Calculated properties

| formula | symmetry | case | theory | remark | result |
|---|---|---|---|---|---|
| luzonite Ga<sub>3</sub>AlAs<sub>4</sub> | P-43m | Sb atom occupying an Al lattice site, alloy with an ordered atomic arrangement | r2SCAN with HSE06 band edges | - | highest stable charge state 2 e; lowest value of q among the stable charge states 0.00 e |
| amorphous gallium-zinc oxide (1:1 Ga:Zn) | - | Ga atom (bonded to 5 O; 3.49 Å from the defect) at interstitial H (charge -1; as H on metal; nearest metals Zn at 1.6 Å, Zn at 2.2 Å, Zn at 2.4 Å, Zn at 2.8 Å and Ga at 2.8 Å) | r2SCAN meta-GGA | such values missed their lab check; a learned potential made the glass; usually not the lowest form at this charge; includes a lasting rearrangement of the glass | ⁷¹Ga quadrupole coupling C_Q (eQV_zz/h) 14.2 MHz; quadrupolar asymmetry 0.13 |
| amorphous indium-gallium oxide (1:2 In:Ga) | - | O atom (bonded to 3 Ga; 3.88 Å from the defect) at interstitial H (charge -1; as H on metal; nearest metals Ga at 1.6 Å, Ga at 2.0 Å, Ga at 2.9 Å, Ga at 3.0 Å and In at 3.1 Å) | r2SCAN meta-GGA | such values missed their lab check; a learned potential made the glass; usually not the lowest form at this charge | C_Q (e²qQ/h) of ¹⁷O 6.47 MHz; quadrupolar asymmetry 0.19 |
| zinc-blende InP | F-43m | Sn on In's site next to a vacancy of In, charge -2 | r2SCAN meta-GGA | - | Bader atomic charge at a single P site (distance to defect centre: 1.2 Å) -0.64 e; average partial charge from Bader analysis of 2 phosphorus atoms 3.0 Å away from the defect center -0.66 e; average partial charge from Bader analysis of 2 phosphorus atoms 3.3 Å away from the defect center -0.84 e; average partial charge from Bader analysis of 2 indium atoms 3.4 Å away from the defect center 0.80 e; average partial charge from Bader analysis of 2 indium atoms 3.6 Å away from the defect center 0.79 e; Bader atomic charge at a single P site (distance to defect centre: 4.0 Å) -0.67 e |
| AlCl3* → AlCl2* + Cl* on RuAl(100), Al-terminated, 1.9 PF3 nm⁻² precoverage | - | 1.07 nm² of surface per periodic cell | harmonic transition-state theory on optB88-vdW//rev-vdW-DF2 | the same calculation in rev-vdW-DF2 missed its lab check on clean surfaces' barriers; may be too fast, as any rise to the separated fragments isn't counted | log₁₀ of the forward rate constant k<sub>f</sub> (s⁻¹) at 200 °C 7.8; log₁₀ of the forward rate constant k<sub>f</sub> (s⁻¹) at 300 °C 8.7; log₁₀ of the forward rate constant k<sub>f</sub> (s⁻¹) at 400 °C 9.3; log10 of the reactive uptake coefficient at 300 °C, excluding site blocking by the layer 0.0 |
| intermediate in the aqueous cleavage of the Si-O bond of SiH(CH3)2-OSiH3 (a cluster model of a silylated oxide or low-k film) by HF | - | 3 further explicit waters, etchant at 1 mol/L, associative path; at this point: adduct | ωB97M-V/SMD//B3LYP-D4 | - | Wiberg bond index (WBI) for the Si-O bond to the departing group 0.47; charge of the central Si in Knizia's intrinsic atomic orbital scheme 1.38 e; IAO charge on the leaving O -1.01 e; Wiberg bond order (WBO) of the new silicon–fluorine bond 0.34 |
| Ge | - | N–vacancy pair, at the measured lattice, charge -1, atom: N with 3 Ge at 1.95 to 1.96 Å, part of the defect | r2SCAN meta-GGA | the ground state's spin is unsure | net Bader charge on N in the ground state -1.37 e |
| amorphous Al<sub>2</sub>O<sub>3</sub> with 7.2 OH/nm² | - | band of the symmetric Si-C stretch of CH3 bonded to Si (mixed with the Al-O stretch of O bonded to Al and Si; one mode per cell) at the reacting site after the step O-H* + SiMe3(NMe2) → O-SiMe3* + HNMe2, 1.1 nm² surface cell | rev-vdW-DF2 | one small patch, and a learned potential made the glass; the product may have lower forms | d<sub>avg</sub> of the bonds involved in the stretching mode 1.884 Å |
| the reaction CH2CHCH2O* + O* → CH2CHCHO* + OH* on Ni(111) | - | - | rev-vdW-DF2 | - | r(C···H) of the scissile bond in the transition structure 1.37 Å; d(H–O) at the transition state for the incipient bond 1.28 Å; imaginary frequency of the transition state (magnitude, rigid slab) 1537 cm⁻¹; Bader charge on the adsorbate in the transition state (net) -1.30 e; ZPE(TS) − ZPE(reactant state) -0.20 eV |
| the gas-phase abstraction Ti(N(CH3)2)2Cl2 + O → Ti(CH3NCH2)(N(CH3)2)Cl2 + OH | - | - | PBE0-D3(BJ)//ωB97X-D3(BJ) | the same calculation in ωB97M-V missed its lab check on transition metals' reaction enthalpies | enthalpy change from reactants to products at 298 K -98.5 kJ/mol |
| Mg1 Se2 Zn1 | P-4m2 | Be atom occupying a Zn lattice site, alloy with an ordered atomic arrangement | r2SCAN+rVV10 with HSE06 band edges | - | only thermodynamically stable charge state 0.00 e |
| wurtzite AlN | P63mc | Ga on Al's site next to Mg on Al's site, charge 0, spin 1/2, about Cs symmetry, nucleus: Mg with 4 N at 1.99 to 2.24 Å, part of the defect, 2.24 Å from the atom with the most spin | r2SCAN on HSE06 geometries | - | C<sub>Q</sub>(²⁵Mg) 20.6 MHz; local spin population from Voronoi analysis 0.019 electrons |
| Ga1 P1 | F-43m | recoil event initiated on the phosphorus sublattice, single 17.2 eV recoil along [0.17 -1 0.01] in a 144-atom cell at 0 K, 4-fold Ga coordination, launched 48° from the vector to a bonded neighbour, initial line of flight passing 1.6 Å from the Ga atom 4.2 Å ahead | r2SCAN molecular dynamics | - | PE at 38.73 fs, referenced to the perfect lattice 11.63 eV; PE at 57.15 fs, referenced to the perfect lattice 11.01 eV; PE at 88.67 fs, referenced to the perfect lattice 12.69 eV; PE at 130.3 fs, referenced to the perfect lattice 12.67 eV; PE at 197.57 fs, referenced to the perfect lattice 12.15 eV; PE at 288.86 fs, referenced to the perfect lattice 12.11 eV |
| non-crystalline In–Ga–Zn oxide with [In]:[Ga]:[Zn] = 1:3:6 | - | Zn atom (with a share of the trapped electrons; neighbours O at 1.91, 1.96 and 2.48 Å; nearest metal Ga at 2.51 Å; 1.54 Å from the defect) at an O vacancy holding one H (charge -1; as H on metal; the missing O was bonded to 1 In, 1 Ga and 2 Zn; nearest metals Zn at 1.5 Å, Ga at 1.7 Å, Zn at 2.0 Å, In at 2.6 Å and Ga at 3.5 Å) | HSE06 ΔSCF on r2SCAN geometries | not checked against measurements; a learned potential made the glass; metals trap two of the electrons, and in HSE06 such forms are almost never as stable as charge +1; without the cell's charged background, about 0.2 eV higher per unit of positive charge | Zn 2p BE shift vs. mean Zn BE of the defect-free film 0.31 eV |
| hexagonal La<sub>2</sub>O<sub>3</sub> | - | pair made of a Zr atom occupying a La lattice site and a N atom occupying an O lattice site, ground-state configuration in each charge state | HSE06 hybrid DFT | the supercell may bias an open shell's anisotropy; not checked against measurements | ∂E^f/∂ε<sub>biax</sub>, (001) plane, tensile ε > 0, q = +3, E<sub>F</sub> = VBM -17 meV/%; strain derivative of the defect formation energy for uniaxial stress along [100] (tensile strain positive), charge state +3, E<sub>F</sub> at the VBM, minimum over defect orientations -25 meV/%; max ∂E<sub>form</sub>/∂ε for [100] uniaxial stress, tension positive, maximum taken over orientations, charge state q = +3, ε<sub>F</sub> = VBM 14 meV/% |
| fluorinated anatase TiO<sub>2</sub>(001) slab, terminal F density 4.7 nm⁻² | - | etch step *TiF + *O + HF(g) + HF(g) → *TiF-F + *O-H + HF(g) (HF splitting its H-F bond over TiF and O, with a second HF as the proton's relay), 1.28 nm² supercell | r2SCAN+rVV10 | - | ZPE correction to ΔE<sub>coads</sub> of both molecules before reaction 0.10 eV; difference in zero-point vibrational energy between the separated products and the separated reactants 0.08 eV |
| molybdenum film growth reaction Mo(CO)6(g) + 3 H2O(g) → Mo(s) + 3 CO2(g) + 3 CO(g) + 3 H2(g) | - | - | optB88-vdW//rev-vdW-DF2 | this method missed its lab check, putting depositions too far uphill | ΔE<sub>elec</sub> of reaction 2.78 eV; free energy of reaction, ΔG<sub>r</sub>, at 200 °C and a partial pressure of 1 bar for each gas -0.74 eV; free energy of reaction, ΔG<sub>r</sub>, at 300 °C and a partial pressure of 1 bar for each gas -1.33 eV; free energy of reaction, ΔG<sub>r</sub>, at 400 °C and a partial pressure of 1 bar for each gas -1.93 eV |
| reaction Cu(acac)* → Cu* + acac* on Al/Cu-terminated η2-CuAl(001) (axes b < c < a) | - | acac: acetylacetonate | rev-vdW-DF2 | - | r(Cu···O) of the scissile bond in the transition structure 3.33 Å; imaginary frequency of the transition state (magnitude, rigid slab) 49 cm⁻¹; Bader charge on the adsorbate in the transition state (net) -1.70 e; ZPE(TS) − ZPE(reactant state) 0.01 eV |
| Hf1 O4 Zr1 | Pc | pair made of a N atom occupying an O lattice site and an Al atom occupying a Zr lattice site, polar orthorhombic phase, Hf and Zr in alternate (001) planes, charge -1, spin 1/2, on the O site with 1 Hf and 2 Zr at a mean 2.11 Å, about C1 symmetry, nucleus: O with 2 Hf at 2.12 to 2.27 Å and 2 Zr at 2.14 to 2.28 Å, 2.91 Å from the atom with the most spin | HSE06 hybrid DFT | - | Fermi contact hyperfine coupling a<sub>iso</sub> of ¹⁷O -6.67 MHz; anisotropic ¹⁷O hyperfine coupling constant b (A∥ = a + 2b) -3.00 MHz; ¹⁷O quadrupolar coupling constant C<sub>Q</sub> -0.97 MHz; η<sub>EFG</sub> 0.57; local spin population from Voronoi analysis 0.019 electrons; N<sub>s</sub>↑ − N<sub>s</sub>↓ in the atom's PAW sphere 0.001 electrons |
| amorphous indium-zinc oxide (1:1 In:Zn) | - | O atom (bonded to 4 Zn at 1.92 to 2.01 Å), melt-quench model no. 5, without defects | r2SCAN with semicore states | such values missed their lab check; a learned potential made the glass | C_Q (e²qQ/h) of ¹⁷O -2.71 MHz |
| non-crystalline In–Ga–Zn oxide with [In]:[Ga]:[Zn] = 2:3:1 | - | H atom (neighbours Ga at 1.62 Å (which has 3 O), In at 2.17 Å (5 O); nearest O at 2.66 and 2.78 Å) at an O vacancy holding one H (charge 0; as H on metal; the missing O was bonded to 1 In, 2 Ga and 1 Zn; nearest metals Ga at 1.8 Å, Ga at 2.2 Å, In at 2.4 Å, Zn at 2.9 Å and Ga at 3.6 Å) | r2SCAN meta-GGA | a learned potential made the glass; it may ionize in a larger cell; this form is never the stable one in HSE06 | N<sub>s</sub>↑ − N<sub>s</sub>↓ in the atom's PAW sphere 0.002 electrons |
| inverse spinel Zn<sub>2</sub>SnO<sub>4</sub> | P4<sub>1</sub>22 | Ag in an interstitial position | HSE06 hybrid DFT | - | nearest-neighbour Ag–O distance, charge state +2 2.04 Å; nearest-neighbour Ag–O distance, charge state +1 2.09 Å |
| single Ni atom adsorbed on Rh(111) | - | - | RPBE | the same calculation in r2SCAN+rVV10 missed its lab check on barriers | lowest hopping diffusion barrier 0.139 eV |
| (-111)-oriented monoclinic HfO<sub>2</sub> after surface hydroxylation (2.3 × 10¹⁴ terminal and 2.3 × 10¹⁴ bridging OH groups/cm²) | - | N atom (in C7H11NZr; bonded to 2 C and Zr, and to Hf of the surface) of the adsorbed product of the step O-H* + O-Zr(C5H5)(NMe2)2* → (O)2Zr(C5H5)(NMe2)* + HNMe2 (earlier: ZrCp(NMe2)3 binds at O-H and loses NMe2 as HNMe2), at a coverage of 0.76/nm² | HSE06 ΔSCF on r2SCAN+rVV10 geometries | its lab check passed, but had no case like this; the product may have lower forms | E<sub>B</sub>(N 1s) (adsorbate-free surface E<sub>vac</sub> = 0, calibrated to one experimental line) 403.10 eV |